Computed values

spinel MgRh2O4 (space group Fd-3m), ion: Mg, by: vacancy, directions: 1; r²SCAN (on a learned potential's structures, which DFT didn't relax again where its forces were small, with any size correction from that potential's own relaxations); E_m(V_Mg) 0.41 eV